Within r2SCAN meta-GGA, a (100)-oriented film of SrPd2P4 (about 10 Å thick (on the ordered crystal's own axes), with As for the outermost P) (remark: doubtful) is found to have an E_vac − E_F of 4.32 eV.
Within r2SCAN meta-GGA, the (10-10) surface of Mg3Ir2PdIn3 (P-62m) (6.6 Å film) is found to have an E_vac − E_F of 4.15 eV.
Within HSE12s, the (110) surface of SrAg2Al2 (P4/nmm) (4.4 Å film) is found to have an E_vac − E_F of 3.38 eV.
the Nb3Al8(100) surface (C2/m) (9.2 Å film) was studied in GGA-PBEsol, where its E_vac − E_F equals 4.05 eV.
the CaRh2GaGe(100) surface (I4mm) (6.2 Å film) was studied in r2SCAN meta-GGA, where its E_vac − E_F equals 4.04 eV.
Within r2SCAN meta-GGA, the Mg3Ru(100) surface (I4/mmm) (6.1 Å film) (remark: doubtful: the cell's symmetry or starting geometry may have kept it from a lower structure) is found to have an E_vac − E_F of 3.77 eV.
A (100)-oriented film of Zr3Ga3Al (about 10 Å thick (on the ordered crystal's own axes), with Cd for the outermost Al) was studied in r2SCAN meta-GGA, where its E_vac − E_F equals 3.90 eV.
Within SOGGA, the ordered In0.6Ga0.4As0.6Sb0.4(100) surface (Imm2) (6.5 Å film) (remark: doubtful) is found to have an E_vac − E_F of 4.52 eV.
the ordered Hf0.25Zr0.5Ti0.25N(11-20) surface (P3m1) (6.2 Å film) was studied in r2SCAN meta-GGA, where its E_vac − E_F equals 3.82 eV.
the SrVCoP2(100) surface (I-4m2) (3.8 Å film) was studied in PBEsol+SOC, where its E_vac − E_F equals 4.18 eV.
Within HSE06 hybrid DFT, the NbPd2(110) surface (I4/mmm) (7.1 Å film) is found to have an E_vac − E_F of 4.61 eV.
Within HSE06 hybrid DFT, the TaMo3(100) surface (C2/m) (7.9 Å film) is found to have an E_vac − E_F of 3.92 eV.
the IrO3(11-20) surface (R-3c) (12.0 Å film) was studied in GGA-PBEsol, where its E_vac − E_F equals 6.59 eV.
Within HISS, a (11-20) film of ScMoC2 (about 8 Å thick (on the ordered crystal's own axes), with Lu for the outermost Sc) (remark: doubtful) is found to have an E_vac − E_F of 3.38 eV.
Within GGA-PBEsol, the LaScNi2Si2(11-20) surface (P-3m1) (6.2 Å film) is found to have an E_vac − E_F of 3.80 eV.
Within GGA-PBEsol, a (100)-oriented film of CaPt2Ga2 (about 8 Å thick (on the ordered crystal's own axes), with Eu for the outermost Ca) is found to have an E_vac − E_F of 3.86 eV.